monoclinic Y₅Te₆ (#12) by r2SCAN+rVV10 => volume-specific absorption cross-section σ_abs/V of a small sphere in H₂O (400–700 nm) 7.7 μm²/μm³, volume-specific absorption cross-section σ_abs/V of a small sphere in H₂O (700–1350 nm) 24 μm²/μm³
hexagonal GdAu₂Zn₃ (#191) by DFT (r2SCAN) => volume-specific absorption cross-section σ_abs/V of a small sphere in H₂O (400–700 nm) 23 μm²/μm³, volume-specific absorption cross-section σ_abs/V of a small sphere in H₂O (700–1350 nm) 4.6 μm²/μm³
tetragonal La₂AgSn₈ (#123) by DFT (r2SCAN) => volume-specific absorption cross-section σ_abs/V of a small sphere in H₂O (400–700 nm) 14 μm²/μm³, volume-specific absorption cross-section σ_abs/V of a small sphere in H₂O (700–1350 nm) 2.3 μm²/μm³
trigonal Zr₃CNS (#164) by DFT (r2SCAN) => volume-specific absorption cross-section σ_abs/V of a small sphere in H₂O (400–700 nm) 28 μm²/μm³, volume-specific absorption cross-section σ_abs/V of a small sphere in H₂O (700–1350 nm) 4.3 μm²/μm³
TiCoAl2 (P4/mmm) by DFT (r2SCAN) => volume-specific absorption cross-section σ_abs/V of a small sphere in H₂O (400–700 nm) 15 μm²/μm³, volume-specific absorption cross-section σ_abs/V of a small sphere in H₂O (700–1350 nm) 6.4 μm²/μm³
orthorhombic TiCoRhCu (#47) by DFT (r2SCAN) => volume-specific absorption cross-section σ_abs/V of a small sphere in H₂O (400–700 nm) 7.8 μm²/μm³, volume-specific absorption cross-section σ_abs/V of a small sphere in H₂O (700–1350 nm) 2.2 μm²/μm³
monoclinic CaSc₂Zr₃N₆ (#12) by DFT (r2SCAN) => volume-specific absorption cross-section σ_abs/V of a small sphere in H₂O (400–700 nm) 8.5 μm²/μm³, volume-specific absorption cross-section σ_abs/V of a small sphere in H₂O (700–1350 nm) 34 μm²/μm³
Sc4SnGeC (Cmcm) by DFT (r2SCAN) => volume-specific absorption cross-section σ_abs/V of a small sphere in H₂O (400–700 nm) 14 μm²/μm³, volume-specific absorption cross-section σ_abs/V of a small sphere in H₂O (700–1350 nm) 3.9 μm²/μm³
hexagonal YNi₃AlB (#191) by DFT (r2SCAN) => volume-specific absorption cross-section σ_abs/V of a small sphere in H₂O (400–700 nm) 19 μm²/μm³, volume-specific absorption cross-section σ_abs/V of a small sphere in H₂O (700–1350 nm) 7.6 μm²/μm³
Mg2Pt3Zn (Cmmm) by DFT (r2SCAN) => volume-specific absorption cross-section σ_abs/V of a small sphere in H₂O (400–700 nm) 19 μm²/μm³, volume-specific absorption cross-section σ_abs/V of a small sphere in H₂O (700–1350 nm) 5.3 μm²/μm³
tetragonal La₃Al₂O₇ (#139) by DFT (r2SCAN) => volume-specific absorption cross-section σ_abs/V of a small sphere in H₂O (400–700 nm) 8.5 μm²/μm³, volume-specific absorption cross-section σ_abs/V of a small sphere in H₂O (700–1350 nm) 8.6 μm²/μm³
hexagonal Fe₆ZnGe₆ (#191) by DFT (r2SCAN) => volume-specific absorption cross-section σ_abs/V of a small sphere in H₂O (400–700 nm) 11 μm²/μm³, volume-specific absorption cross-section σ_abs/V of a small sphere in H₂O (700–1350 nm) 3.8 μm²/μm³